First-principles data

A (10-10) film of Hf6Sn2Ge (about 13 Å thick (on the ordered crystal's own axes), with Zn for the outermost Sn) was studied in HSE06, where its electronic density of states near the Fermi level (within about 0.2 eV) equals 0.643 states/eV per atom.

A neutral vacant Tl site in FeTl₂LiF₆ in Fm-3m (cell size N_atoms = 40) was studied in LDA (remark: doubtful), where its total magnetic moment per cell equals 19.05 Bohr magnetons.